DFT results

formula & symmetry & system & theory & remark & ΔE$_{sub}$ [eV] \\
\hline
Ca$_{3}$Cu$_{3}$Zn$_{8}$ & C2/m & Ni at the Zn position (Ni$_{Zn}$) (5-fold site), 1/16 substitution & HSE06 & - & 0.33 \\
ZnV$_{2}$O$_{4}$ & I4$_{1}$/amd & P at the Zn position (P$_{Zn}$), 1/4 substitution & PBEsol & not the ground state & 1.47 \\
CV2 & P-3m1 & Mg substituting for V, 1 in 18 & r2SCAN & - & 2.40 \\
Ba2TiTaO6 & Fm-3m & W substituting for Ta, 1 in 4 & r2SCAN & doubtful & 2.97 \\
In$_{5}$GaSe$_{3}$S$_{3}$ & P3m1 & Pb at the Ga position (Pb$_{Ga}$), 1/4 substitution & rVV10 & - & 1.27 \\
KAgOsCl6 & P312 & Se substituting for Cl, 1 in 18 & PBEsol & - & 1.35 \\
Ga3AlN3P & Pm & Si substituting for Ga (site 1 of 3), 1 in 12 & r2SCAN & - & 0.68 \\
barium peroxide & Cmce & F at the O position (F$_{O}$) (site 1 of 2), 1/16 substitution & PBEsol & - & -2.01 \\
Ta$_{2}$Ru$_{3}$Pd$_{3}$ & Pmmm & In at the Pd position (In$_{Pd}$) (next to 2 Pd, 6 Ru and 4 Ta), 1/12 substitution & HSE06 & - & 0.45 \\
Sc$_{4}$GeTe$_{3}$ & Cmmm & In at the Ge position (In$_{Ge}$), 1/4 substitution & MACE-MPA-0 (machine-learned potential) & - & 1.62 \\
YbOs$_{2}$Si$_{2}$ & I4/mmm & Ga at the Si position (Ga$_{Si}$), 1/10 substitution & PBEsol & - & 1.29 \\
Hg3Te2Cl2 & I213 & As substituting for Te, 1 in 8 & r2SCAN+D4 & - & 1.42 \\
ThSi2-type yttrium disilicide & - & Ga at the Si position (Ga$_{Si}$), 1/36 substitution & r2SCAN & - & -0.42 \\
stannite-type CZTSe & - & Li at the Sn position (Li$_{Sn}$), 1/4 substitution & GAM & doubtful: it includes the strain energy of another functional's geometry & 0.56 \\
Mg3Y3CuZnAl & P-6 & La substituting for Y, 1 in 9 & PBEsol & - & 0.31 \\
ZnInAsSe & R3m & Ga substituting for Zn, 1 in 7 & HSE06 & doubtful: it includes the strain energy of another functional's geometry & 1.37 \\
ordered In$_{0.4}$Ga$_{0.4}$Al$_{0.2}$Sb & I$\bar{4}$m2 & Si at the Ga position (Si$_{Ga}$), 1/6 substitution & N12 & doubtful: it includes the strain energy of another functional's geometry & 1.31 \\
TiIrCuAl & F-43m & Ni substituting for Ir, 1 in 8 & PBEsol & - & 0.69 \\
ordered Cd0.25Zn0.75Se & Cm, no. 8 & substitutional B impurity at the Zn site (site 1 of 3), on 1 of 12 sublattice sites & HSE06 & doubtful: it includes the strain energy of another functional's geometry & 4.01 \\
Mg$_{2}$AuIn & P4/mmm & Ge at the In position (Ge$_{In}$), 1/8 substitution & r2SCAN & doubtful & 0.34 \\
Mg$_{2}$La$_{3}$In & C2/m & Tl at the In position (Tl$_{In}$), 1/4 substitution & r2SCAN & - & 0.23 \\
bixbyite vanadium sesquioxide & - & Co at the vanadium position (Co$_{V}$) (site 1 of 2), 1/16 substitution & PBEsol & - & 2.71 \\
CaTi2O4 & Cmcm & Li substituting for Ti, 1 in 12 & SG4 & doubtful: it includes the strain energy of another functional's geometry & 0.04 \\
rock-salt indium arsenide & Fm$\bar{3}$m & Sn at the In position (Sn$_{In}$), 1/16 substitution & LDA & doubtful: it includes the strain energy of another functional's geometry & -0.08 \\